DFT results

α-quartz silicon dioxide, B_Si–Cu_i pair, charge -1, spin 1/2, about C2 symmetry, nucleus: O with 2 Si at 1.61 to 1.62 Å, 4.61 Å from the atom with the most spin, mean of 2 alike
functional: PBEsol on HSE06 geometries
remark: this charge is never the stable one
isotropic part of the ¹⁷O hyperfine tensor: -5.70 MHz
anisotropic part b of the ¹⁷O hyperfine interaction (A∥ = a_iso + 2b): -1.32 MHz
¹⁷O NQCC: -4.59 MHz
spin-up minus spin-down electron count in the atom's Voronoi cell: 0.008 electrons

isolated neutral Ar–Y diatomic system, lowest electronic state found, relative to the separate atoms
functional: scalar-relativistic PBE0
remark: not checked against measurements
V(r = 0.25 Å): 7688.4 eV
V(r = 0.3 Å): 5040.9 eV
V(r = 0.35 Å): 3509.5 eV
V(r = 0.4 Å): 2509.7 eV
V(r = 0.45 Å): 1783.9 eV
V(r = 0.5 Å): 1301.7 eV

amorphous InGaZnO4, O atom (bonded to 2 Ga and 1 Zn; 3.91 Å from the defect) at an O vacancy (charge +2; the missing O was bonded to 1 Ga and 3 Zn; nearest metals Zn at 2.1 Å, Zn at 2.6 Å, Zn at 2.7 Å, Ga at 2.9 Å and In at 3.5 Å)
functional: LAK on r2SCAN geometries
remark: such values missed their lab check; a learned potential made the glass
oxygen-17 quadrupolar coupling C_Q: 3.41 MHz

dissociation of IrO(Me-amd)* into Ir(Me-amd)* and O* on the Ir(111) surface, Me-amd: N,N'-dimethylacetamidinate
functional: harmonic transition-state theory on rev-vdW-DF2
remark: this method missed its lab check on barriers; the barrier may be far too high, as the path may not begin at the reactant's lowest pose
log10 of the forward rate constant in s⁻¹ at 200 °C: 3.3
log10 of the forward rate constant in s⁻¹ at 300 °C: 5.2
log10 of the forward rate constant in s⁻¹ at 400 °C: 6.6
log10(k_rev/s⁻¹) at 300 °C, per site at unit coverages: 6.2

the reaction TiCpNCl3* → TiCpNCl2* + Cl* on N/Ti-terminated TiN(100)
functional: rev-vdW-DF2
Ti–Cl distance in the transition state, breaking bond: 4.29 Å
imaginary frequency of the transition state (magnitude, rigid slab): 45 cm^-1
Bader charge on the adsorbate in the transition state (net): -1.76 e
ZPE correction to the forward barrier: -0.02 eV

Zn (single atom) / free-standing 1L h-BN with one V_B
functional: r2SCAN+rVV10
remark: this method missed its lab check
adsorption energy at the most stable site, relative to the isolated atom (positive = bound): 4.88 eV
saddle-point energy for passing through, measured from the free-atom limit: -4.28 eV
energy relative to bulk Zn at its deepest site: -3.19 eV
transition-state energy of through-layer migration, bulk zinc as reference: -2.60 eV
energy relative to an adatom on the pristine sheet at its deepest site: -4.74 eV
saddle-point energy for permeation through the sheet, relative to an adatom on the pristine sheet: -4.14 eV

reaction Co(EtCp)2* → Co(EtCp)* + (EtCp)* on Si-terminated CoSi2(111)
functional: optB88-vdW//rev-vdW-DF2
remark: this method puts whole depositions too far uphill
ΔE of reaction with adsorbates at infinite separation: -1.11 eV

conversion of surface-bound MoCl5 and BH2 into surface-bound MoCl4 and BH2Cl on Mo(111)
functional: optB88-vdW//rev-vdW-DF2
remark: this method puts whole depositions too far uphill
ΔE of reaction with adsorbates at infinite separation: 0.29 eV

wurtzite GaN (P63mc), B on Ga's site next to a vacancy of Ga, charge -3, C1 symmetry, local vibrational mode: the 3rd highest of 6 found about its light atoms, in a phonon gap
functional: HSE06 at r2SCAN's lattice
remark: its lab check passed, but had no case like this; the defect has a further local mode, which wasn't calculated; further local modes may be missing
harmonic vibrational frequency: 506 cm^-1

rutile TiO2 with 2 Er for Ti and 1 O vacancy in 16 formula units, lowest arrangement found, stress-free, space group P1, the ideal rutile cell's axes a ≤ b, single domain at 0 K and fixed strain
functional: PBEsol
remark: the same calculation in r2SCAN+rVV10 missed its lab check; the rutile cell can't hold a distortion that may lower it; the cell is polar, so this may be a frozen ferroelectric's response; undoped rutile TiO2 comes out much too soft
mean static dielectric constant ε0: 90.8
a-axis static dielectric constant: 68.7
zero-frequency dielectric constant for E ∥ b: 64.0
static dielectric tensor component εcc: 140

free-standing (101) slab of polar orthorhombic (Pca21) HfO2 with 16 cation layers, polar axis c, bare, faces named by its polarization as cut
functional: r2SCAN+rVV10
remark: not checked against measurements; the film left that phase as it relaxed, and what it became depends on the search; the phase may yet survive in DFT; a lower form may have been missed
mean bond length in cation plane 1 from the P+ surface: 2.037 Å
mean bond length in cation plane 2 from the P+ surface: 2.081 Å
mean bond length in cation plane 3 from the P+ surface: 2.109 Å
mean bond length in cation plane 4 from the P+ surface: 2.100 Å
mean bond length in cation plane 5 from the P+ surface: 2.104 Å
mean bond length in cation plane 6 from the P+ surface: 2.114 Å

O vacancy close to the Ge(001)/GeO2 interface, 0.8 Å into the Ge from interface 2, at a site bonded to 2 Ge
functional: HISS
remark: one site in one model; one charge is only metastable; not converged with the cell's size; the same calculation in HSE06 missed its lab check
Fermi energy relative to the Ge VBM at which charge states 0 and -1 are equally stable: 1.12 eV
Fermi energy relative to the Ge VBM at which charge states -1 and -2 are equally stable: 1.24 eV